compound; symmetry; method; volume per atom [Å^3/atom]
ordered Nb2Al0.5Ga0.5; Cmmm, no. 65; LDA; 16